Calculated properties

[B2GP-PLYP-D3(BJ)//ωB97X-D3(BJ)] gas-phase dissociative electron attachment e⁻ + SnH2(NHMe2) → SnH(NHMe2)⁻ (as loosely held pieces) + H (remark: not checked against measurements): thermochemical threshold energy at 0 K = 2.21 eV
[ωB97M(2)//PBE0-D3(BJ)] gas-phase reaction ZrCpF3 → ZrCpF2 + F (remark: not checked against measurements): bond dissociation enthalpy at 298 K = 623.2 kJ/mol
[r²SCAN+rVV10] Pca2₁ Hf₀.₅Zr₀.₅O₂ with 6.25% Ce on the cation sites, (111) film at -2% biaxial strain, one quasi-random Hf15Zr15Ce2O64 cell, uniform polarization reversal with the polar and spacer layers swapping roles: volume per cation site (at the transition state) = 33.75 Å³, calculated band gap (at the transition state) = 2.6 eV
[harmonic transition-state theory on rev-vdW-DF2] the reaction BCl2* → BCl* + Cl* on Ir(111) (remark: this method missed its lab check on barriers): log10 of the forward rate constant in s⁻¹ (200 °C) = 11.9, log10 of the forward rate constant in s⁻¹ (300 °C) = 12.1, log10 of the forward rate constant in s⁻¹ (400 °C) = 12.2, log10 of the backward rate constant in s⁻¹ (300 °C, per site at unit coverages) = 5.6
[PBE0-D3(BJ)//ωB97X-D3(BJ)] oxidative addition reaction Co(CO)₃ + CH₃CH₂I → Co(C₂H₅)I(CO)₃ in the gas phase (remark: the same calculation in ωB97M-V missed its lab check on activation energies; backside and radical paths weren't searched): activation enthalpy at 298 K (from separated reactants, doublet path) = 51.0 kJ/mol
[DFT-r2SCAN] amorphous InGaZnO4, O atom (bonded to 2 Ga and 1 Zn; 2.00 Å from the defect) at an O vacancy (charge +2; the missing O was bonded to 2 Ga and 1 Zn; nearest metals Ga at 1.6 Å, Zn at 1.9 Å, Zn at 2.5 Å, Ga at 2.8 Å and Zn at 3.1 Å) (remark: not checked against measurements; a learned potential made the glass; includes a lasting rearrangement of the glass; without the cell's charged background, about 0.2 eV higher per unit of positive charge; with the core hole its sign may differ): initial-state O 1s binding-energy shift (relative to its element's mean in the defect-free film) = 0.57 eV, initial-state O 1s binding-energy shift (relative to the same atom without the defect) = 1.17 eV
[CCSD(T)//PBE0-D3(BJ)] the gas-phase reaction Rh(allyl)(chd) + NH3 → Rh(NH2)(chd) + propene, chd: 1,3-cyclohexadiene (remark: not checked against measurements): reaction enthalpy at 298 K = 76.0 kJ/mol
[r²SCAN+rVV10//PBE0-D3(BJ)] gas-phase reaction SiH3I → SiH2 + HI (remark: not checked against measurements): reaction enthalpy at 298 K = 323.0 kJ/mol
[ωB97M-V//ωB97X-D3(BJ)] gaseous TaH2Cl2, name: dichlorodihydridotantalum (remark: not checked against measurements): vertical ionization energy = 8.03 eV, adiabatic ionization energy = 7.78 eV, vertical electron affinity = 1.11 eV, adiabatic electron affinity = 1.43 eV, anion vertical detachment energy = 1.85 eV
[r²SCAN+rVV10] BuNH2 adsorbed on amorphous Si3N4 with 4.3 NH2 and 4.3 NH per nm², coverage 0.86 per nm², intact (remark: not checked against measurements; one small patch, and a learned potential made the glass; the surface is metastable, as it has a lower form; a bond of the surface opens): adsorption energy (negative if bound) = -1.02 eV
[harmonic transition-state theory on RPBE//rev-vdW-DF2] cleavage of hydrogen from surface-bound SiHN(CH₃)₂, with SiN(CH₃)₂ and H both staying adsorbed, on tetragonal WSi₂(112) terminated by silicon (remark: the barrier may be too low, as DFT didn't follow the whole path): log10 of the backward rate constant in s⁻¹ (300 °C, per site at unit coverages) = 7.4
[r²SCAN with semicore states] amorphous InZnO_x (In/Zn = 1/1), O atom (bonded to 3 In and 1 Zn at 2.01 to 2.32 Å), defect-free, quenched sample 1 (remark: such values missed their lab check; a learned potential made the glass): quadrupole coupling C_Q of ¹⁷O = 2.75 MHz
[DFT-PBEsol] Nb (Im-3m), jump of one solute Pt atom into a neighboring Nb vacancy, 2.86 Å jump with fractional vector 0.5, 0.5, 0.5 (remark: not checked against measurements): energy barrier = 1.40 eV
[DFT-r2SCAN] polar o-ZrO₂ with 12.5% of the cations replaced by Ga and 3.12% of the O sites left vacant as compensation, (001) film at 0% biaxial strain, one quasi-random Zr28Ga4O62 cell (remark: not checked against measurements; the polar phase is strongly distorted; linear only in small fields): mean static permittivity (at fixed strain) = 35.0, static permittivity normal to the film (at fixed strain) = 51.6, static permittivity along the long axis a (at fixed strain) = 20.7, static permittivity along b (at fixed strain) = 32.8, static permittivity along the polar axis c (at fixed strain) = 51.6
[LAK on r²SCAN geometries] amorphous InGaO_x (In/Ga = 1/2), Ga atom (bonded to 5 O; 2.93 Å from the defect) at interstitial H (charge -1; as a hydroxyl; nearest metals Ga at 2.3 Å, Ga at 2.5 Å, In at 2.7 Å, Ga at 2.9 Å and In at 3.1 Å) (remark: such values missed their lab check; a learned potential made the glass; metals trap two of the electrons, and in HSE06 such forms are almost never as stable as charge +1): quadrupole coupling C_Q of ⁷¹Ga = -32.8 MHz
[r²SCAN+rVV10//rev-vdW-DF2] Cp adsorbed on Si-terminated MnP-type RhSi(011) (axes b < a < c) (remark: the same calculation in rev-vdW-DF2 missed its lab check): formation energy (against CH4(g) and H2(g)) = 5.64 eV
[r²SCAN+rVV10] organosilicate glass (SiCOH) with CH3/Si = 1/3 (Si₃₀C₁₀O₅₅H₃₀ model), one NO molecule, at one cell's lowest site, centred 2.81 Å from the nearest atom of the undisturbed glass, closest contact O to H 2.53 Å (remark: not checked against measurements; the glass is a bond-switching model; the search can miss sites where the gas takes an electron or reacts): solution energy (from the free gas, negative if bound) = -0.29 eV, zero-point correction to the solution energy = 0.03 eV
[DFT-PBEsol] NiSi (Pnma), randomly placed B atoms on Si sites, 12.0 per 100 lattice sites, or 24% of the Si sites (remark: a cell changed shape, which a film might not allow): density = 6.27 g/cm³, volume change from the perfect crystal with as many sites (uncertain by 0.5 points or more) = -7.5 %
[rev-vdW-DF2] Ta(cyclo[CCHCHCHCH])(CO)₄* dissociation on Al-terminated Al₃Ta(110) (forming Ta(CO)₄* + cyclo[CCHCHCHCH]*) (remark: this method puts whole depositions too far uphill): reaction energy (each species adsorbed separately) = 0.06 eV
[scalar-relativistic r²SCAN] H + Ba system (two neutral atoms in free space), lowest electronic state found, classical scattering by the repulsive part of the potential, H striking Ba at rest, by laboratory energy (remark: not checked against measurements): nuclear stopping cross section (at 101 eV) = 2.04 eV Å², nuclear stopping cross section (at 302 eV) = 2.75 eV Å², nuclear stopping cross section (at 1007 eV) = 3.27 eV Å², nuclear stopping cross section (at 3022 eV) = 3.18 eV Å²
[LAK on r²SCAN geometries] amorphous In-Ga-Zn-O (In:Ga:Zn = 4:2:3), In atom (neighbours O at 2.02, 2.14, 2.16, 2.20 and 2.24 Å; nearest metal Zn at 2.99 Å; 2.41 Å from the defect) at an O vacancy (charge +1; the missing O was bonded to 4 In; nearest metals In at 2.2 Å, In at 2.3 Å, In at 2.4 Å, In at 2.5 Å and In at 3.2 Å) (remark: not checked against measurements; a learned potential made the glass; it may ionize in a larger cell; the isotropic part lacks core polarization; this form is never the stable one in HSE06): isotropic ¹¹⁵In hyperfine coupling = 523 MHz, principal ¹¹⁵In hyperfine value (smallest in size) = 504 MHz, principal ¹¹⁵In hyperfine value (middle in size) = 505 MHz, principal ¹¹⁵In hyperfine value (largest in size) = 559 MHz
[DFT (LDA)] zinc- and zirconium-codoped wurtzite GaN, with 25% and 25% of cation sites occupied, respectively, stress-free, one quasi-random Ga24Zn12Zr12N48 cell (remark: the same calculation in r2SCAN+rVV10 missed its lab check): optical permittivity perpendicular to c = 6.97, optical permittivity along c = 7.13
[HSE06 on r²SCAN+rVV10 geometries] sphalerite-structure AlN:Sc (33.3 at.% of cations), stress-free, one quasi-random Al32Sc16N48 cell (remark: not checked against measurements): highest filled level relative to the wurtzite phase's (aligned at the anions) = -0.19 eV, lowest empty level relative to the wurtzite phase's (aligned at the anions) = -0.51 eV
[PBE0-D3(BJ)//ωB97X-D3(BJ)] gas-phase ion-pair formation e⁻ + InMe(NH2)2 → In(NH2)2⁺ + CH3⁻ + e⁻ (remark: not checked against measurements): thermochemical threshold energy at 0 K = 9.35 eV
[PBEsol ΔSCF on r²SCAN+rVV10 geometries] hydroxylated (0001) surface of α-Al₂O₃ with a bridging OH density of 15.3 nm⁻², surface O atom (bonded to H and 2 Al, and to Ga of the adsorbate; donating an H bond to O; 0.2 Å above the adsorbate-free surface's top heavy atom) beside the adsorbed product of the step O-H* + GaEt3 → O-GaEt2* + C2H6, coverage 0.73 per nm² (remark: its lab check passed, but had no case like this; the product may have lower forms): core-level O 1s binding energy (from the vacuum level of the adsorbate-free surface, calibrated to one measured line) = 536.11 eV, core-level O 1s binding-energy shift (relative to the substrate's own line) = 1.77 eV
[ωB97X-D3(BJ)] gaseous IF6⁻, singlet, anion of: iodine hexafluoride: zero-point energy = 0.311 eV, lowest harmonic wavenumber = 63 cm-1, highest harmonic wavenumber = 641 cm-1
[r²SCAN+rVV10//rev-vdW-DF2] reaction SiBr* + H* → HBr* + Si* on Si-terminated hexagonal MoSi2(10-11) (remark: not checked against measurements): reaction energy (each species adsorbed separately) = 1.47 eV
[DFT-r2SCAN] LiNbO3 (R3c), LiNbO3-type structure, in shear on (0001) along [-1100], other stresses relaxed: strain normal to the plane (at 1.4% shear strain) = 0.0 %, strain normal to the plane (at 3.5% shear strain) = 0.1 %, strain normal to the plane (at 7% shear strain) = 0.4 %, strain normal to the plane (at 10.5% shear strain) = 0.9 %, strain normal to the plane (at 14% shear strain) = 1.6 %, strain normal to the plane (at 17.5% shear strain) = 2.6 %
[r²SCAN+rVV10] polar o-HfO₂ with 6.25% of the cations replaced by Lu and 1.56% of the O sites left vacant as compensation, stress-free, one quasi-random Hf30Lu2O63 cell, single domain, axis 1 the long one and 3 along the polarization as counted from fluorite (remark: not checked against measurements): piezoelectric constant e33 = -1.28 C/m², piezoelectric constant e31 = -1.32 C/m², piezoelectric constant e32 = -1.34 C/m², piezoelectric constant e15 = -0.18 C/m², piezoelectric constant e24 = 0.61 C/m²
[LDA on r²SCAN+rVV10 geometries] Sc_Al + V_N complex at the (21-30)-plane 180° domain wall in wurtzite AlN, an IDB* with a kink every 2½ cells, whose step moves those kinks, charge +1, defect at (0.333, 0.667, 0) and (0.333, 0.667, -0.5) of the non-polar parent's cell, one defect per 82 Å² of wall (remark: not checked against measurements; uncorrected for its images' field, which can attract the wall): barrier for the wall to step through the defect (easier direction) = 0.536 eV, barrier for the wall to step through the defect (harder direction) = 0.560 eV, highest overall climb for the wall to pass the defect (easier direction) = 1.320 eV, highest overall climb for the wall to pass the defect (harder direction) = 1.472 eV
[DD-PBE0] interstitial O₂ molecule in amorphous In-Ga-Zn oxide (In:Ga:Zn = 5:1:3), mean over sites beside voids (remark: a learned potential made the glass; not checked against measurements, and a related check on crystals missed; the sites that gave a value needn't be typical): effective correlation energy U = 0.42 eV
[DFT-r2SCAN] substitutional Cl on the O site in amorphous Ga-Zn-O (Ga:Zn = 1:1), charge -1, as a chloride ion, with two electrons trapped near it, with Cl bonded to Ga at 2.26 Å, Ga at 2.37 Å, Zn at 2.83 Å (remark: a learned potential made the glass; in a larger cell the conduction band may take its electrons): highest harmonic wavenumber of the defect's atoms, with the host held = 284 cm-1, Bader charge of that Cl = -0.61 e